Calculated properties

gaseous RhClBr, name: bromochlororhodium; CCSD(T)//ωB97X-D3(BJ) (remark: not checked against measurements; a ground state's spin is unsure); IP_ad: 9.78 eV
gaseous WCl5(OH2), name: aquapentachlorotungsten; ωB97M-V//ωB97X-D3(BJ) (remark: not checked against measurements; a structure keeps a stray imaginary mode); IP_ad: 8.42 eV
gaseous CoO(OH), name: hydroxooxocobalt; CCSD(T)//ωB97X-D3(BJ) (remark: not checked against measurements; a ground state's spin is unsure); IP_ad: 10.68 eV
gaseous FeO2, name: iron dioxide; CCSD(T)//ωB97X-D3(BJ) (remark: not checked against measurements; a large triples correction; a ground state's spin is unsure; lacks the spin-orbit correction); first adiabatic ionization energy (cation relaxes to a rearranged structure): 10.33 eV
gaseous Ru(C2Me2)(CO)2, name: (2-butyne)dicarbonylruthenium; ωB97M-V//ωB97X-D3(BJ) (remark: not checked against measurements); first adiabatic ionization energy (cation relaxes to a rearranged structure): 6.93 eV
gaseous SiHFBr, name: bromofluorosilyl radical; B2GP-PLYP-D3(BJ)//ωB97X-D3(BJ); IP_ad: 7.88 eV
gaseous GeCl3(NEt2), name: trichloro(diethylamino)germane; r²SCAN-D4//ωB97X-D3(BJ) (remark: not checked against measurements; the ion is at best metastable); IP_ad: 7.98 eV
gaseous Si5H12, name: neopentasilane; r²SCAN-D4//ωB97X-D3(BJ); IP_ad: 8.66 eV
gaseous Ru(O)H2, name: dihydridooxoruthenium; CCSD(T)//ωB97X-D3(BJ) (remark: not checked against measurements); first adiabatic ionization energy (cation relaxes to a rearranged structure): 8.12 eV; E(neutral) − E(anion) with both at the neutral equilibrium geometry: 1.26 eV; adiabatic electron affinity: 1.72 eV; VDE (anion): 2.10 eV
gaseous Zn(NEt2), name: (diethylamido)zinc; r²SCAN-D4//ωB97X-D3(BJ) (remark: not checked against measurements; the ion is at best metastable); IP_ad: 6.97 eV
gaseous BF3(NCMe), name: (acetonitrile)trifluoroboron; PBE0-D3(BJ)//ωB97X-D3(BJ) (remark: not checked against measurements); AIE (cation is a loosely bound fragment complex): 11.85 eV; adiabatic electron affinity: 0.80 eV; VDE (anion): 2.63 eV
gaseous GeH(NHMe2), name: (dimethylamine)hydridogermanium; ωB97M-V//ωB97X-D3(BJ) (remark: not checked against measurements); IP_ad: 5.99 eV
gaseous AsEt3, name: triethylarsine; r²SCAN-D4//ωB97X-D3(BJ); IP_ad: 7.52 eV
gaseous Ni(NH3), name: amminenickel; r²SCAN-D4//ωB97X-D3(BJ) (remark: not checked against measurements; a ground state's spin is unsure); IP_ad: 6.08 eV; adiabatic electron affinity (anion is a weakly bound complex of fragments): 0.55 eV
gaseous Rh(NMe2)3, name: tris(dimethylamido)rhodium; B2GP-PLYP-D3(BJ)//ωB97X-D3(BJ) (remark: not checked against measurements; a structure keeps a stray imaginary mode); IP_ad: 6.58 eV
gaseous CH3CO, name: acetyl radical; ωB97M-V//ωB97X-D3(BJ); IP_ad: 6.91 eV; adiabatic electron affinity: 0.39 eV
gaseous PF2Cl, name: chlorodifluorophosphine; r²SCAN-D4//ωB97X-D3(BJ) (remark: not checked against measurements); IP_ad: 10.37 eV; adiabatic electron affinity: 0.72 eV; VDE (anion): 3.24 eV
gaseous TiF2Cl, name: chlorodifluorotitanium; B2GP-PLYP-D3(BJ)//ωB97X-D3(BJ) (remark: not checked against measurements); IP_ad: 9.19 eV; E(neutral) − E(anion) with both at the neutral equilibrium geometry: 1.02 eV
gaseous InH(NHtBu), name: (tert-butylamido)hydridoindium; ωB97M-V//ωB97X-D3(BJ) (remark: not checked against measurements); IP_ad: 6.17 eV
gaseous Ph, name: phenyl radical; r²SCAN-D4//ωB97X-D3(BJ); IP_ad: 8.24 eV
gaseous VCp2, name: bis(cyclopentadienyl)vanadium; B2GP-PLYP-D3(BJ)//ωB97X-D3(BJ) (remark: this method's mean absolute error is over its lab check's limit); IP_ad: 6.54 eV
gaseous GeCl2(NSi2H6), name: dichloro(disilylamido)germanium; ωB97M-V//ωB97X-D3(BJ) (remark: not checked against measurements); IP_ad: 7.54 eV
gaseous MnMe2, name: dimethylmanganese; CCSD(T)//ωB97X-D3(BJ) (remark: not checked against measurements); IP_ad: 7.81 eV
gaseous Ge(SiMe3)Cl2, name: dichloro(trimethylsilyl)germanium; ωB97M-V//ωB97X-D3(BJ) (remark: not checked against measurements); IP_ad: 6.90 eV